SrY2S4 (space group C2/m); DFT (r2SCAN); shear modulus: 29 GPa; Young's modulus: 73 GPa
Sr2AuTl (space group Fm-3m); DFT (r2SCAN); net magnetization: 0.0 Bohr magnetons per atom
ZnGa2As2 (space group P3); r2SCAN+rVV10; crystal density: 5.59 g/cm3; energy above the lowest-energy combination of other phases: 55 meV per atom; cohesive energy: 3.07 eV per atom; D(EF): 0.11 per eV per atom
Cr2GeC MAX phase; DFT (r2SCAN); ΔHf: 0.0 eV per atom
montroseite VO(OH); r2SCAN+U; largest atom-resolved magnetic moment: 1.53 μ_B; magnetisation μ0M: 0.66 T; E(lowest non-FM order) − E(FM): 4 meV per magnetic atom
AlCr2Te4 (space group P-3m1); DFT (r2SCAN); volume: 28 Å^3/atom
CrRhPt2 (space group P4/mmm), (101) surface; DFT (r2SCAN); γ_surf: 2.4 J m⁻²
Co3Cu5 (space group P4/nmm); DFT (r2SCAN) (remark: the magnetic order is undecided); largest atom-resolved magnetic moment: 1.95 μ_B; magnetisation μ0M: 0.71 T; modulus of the electron spin polarization P(EF): 40 %; E(lowest non-FM order) − E(FM): 0.0 meV per magnetic atom
SrCdI4 (space group Cmcm); r2SCAN+rVV10; net magnetization: 0.0 Bohr magnetons per atom
(110)-oriented SrLaAlTiO6 surface (space group F-43m); DFT (r2SCAN); γ_surf: 1.5 J m⁻²
defect pyrochlore NaTaO3; r2SCANh; computed band gap Eg: 4.0 eV [expt.: NaTaO3 (perovskite, Pnma): band gap 4.0 eV (powder, solid-state synthesis at 850 °C)]
RuV2O5 (space group Pc); r2SCAN+U; net magnetization: 0.4 Bohr magnetons per atom
BiAlO3 (space group P-1); G0W0 with spin-orbit coupling; computed band gap Eg: 4.1 eV
MgV2TcO6 (space group R3); DFT (r2SCAN); computed band gap Eg: 0.0 eV
Mn2WO4 (space group Fd-3m); r2SCAN+U; largest atom-resolved magnetic moment: 4.22 μ_B; magnetisation μ0M: 1.09 T; E(lowest non-FM order) − E(FM): -83 meV per magnetic atom
(111)-oriented CaY2S4 surface (space group Cmmm); r2SCAN+rVV10; γ_surf: 0.6 J m⁻²